DFT (r2SCAN) predicts that the (100) Li2MnS4Si surface in I-4, no. 82 has a surface formation energy of 0.66 J/m2.
r²SCAN+rVV10 predicts that BaMgP2Sr in Cmc2_1, no. 36 has a G of 29 GPa and an elastic modulus of 72 GPa.